DFT results

With PBE0@PBE, we obtain for the (11-20) surface of NaLaOSe (R3m) (16.0 Å film) an IP of 4.92 eV.